DFT results

The etch step I2(g) → I (held as an anion, near the surface but with no covalent bond to it) + I (on a further Si), with the surface's Si-Si parted, and Si-H formed (the first reaction of I2 near the Si-Si back bond of (*Si)SiI3; once the site has reacted with 2 HI) on (100) silicon with a 2×1 dimer reconstruction and every dimer atom singly H-terminated (cell area 1.18 nm²) was studied in r²SCAN+rVV10, where its ZPE(adsorbed reactant state) − ZPE(separated reactants) equals 0.01 eV and its ZPE correction to the reaction energy (separated reactants → product) equals 0.01 eV.